First-principles data

Compound & Symmetry & System & Functional & Remark & Result \\
\hline
Ba$_3$Pd$_3$Cu & C2/m, No. 12 & - & SOGGA & doubtful: it includes the strain energy of another functional's geometry & formation energy per atom -0.32 eV atom⁻¹ \\
Mn$_7$As$_2$P$_2$ & Amm2, No. 38 & - & r²SCAN & - & total magnetic moment per atom 1.82 Bohr magnetons per atom \\
ZrVSnSe6 & Cm & sheet, 2 layers & rVV10 & - & workfunction 5.68 eV \\
WMo$_3$SSe$_7$ & P3m1, No. 156 & neutral Se-site vacancy (V$_{Se}$) (site 2 of 7), 36-atom cell & r2SCAN+rVV10 & - & calculated largest E$_g$ near the Fermi energy 0.730 eV; calculated energy separation between the highest filled and lowest empty states 0.730 eV \\
MgMn2Cl6 & C2/m & sheet, 2 layers & r2SCAN+rVV10 & not the ground state & ⟨d$_{NN}$⟩ 2.515 Å; out-of-plane distance between the outermost atoms 8.634 Å; average interlayer spacing 5.844 Å \\
Ca$_3$Pt$_7$Al$_2$ & C2/m, No. 12 & neutral Ca-site vacancy (V$_{Ca}$) (20-fold site), 36-atom cell & BLYP & - & density of states within about 0.4 eV of the Fermi energy 0.433 states/eV per atom \\
triclinic S₂Se₂VW & P1 & neutral vacancy on the selenium sublattice (v_Se) (site 2 of 4), 24-atom cell, from the pure elements & vdW-DF-cx & doubtful: it includes the strain energy of another functional's geometry & defect formation enthalpy ΔH$_f$ 2.81 eV \\
PdSnSe$_4$ & C2/m, No. 12 & - & rVV10 & - & G$_{VRH}$ 18.06 GPa; aggregate Young's modulus Y (VRH) 47.86 GPa; Poisson's ratio from the Hill-averaged bulk and shear moduli 0.325 \\